First-principles data

V2MoO8, sheet, +0.5% uniaxial strain along a shortest lattice vector
functional: DFT-PBEsol
remark: doubtful
electron affinity (EA): 7.17 eV

SnO, freestanding sheet, uniaxially strained in-plane by +4%, normal to a shortest lattice vector
functional: DFT-PBEsol
electron affinity (EA): 3.03 eV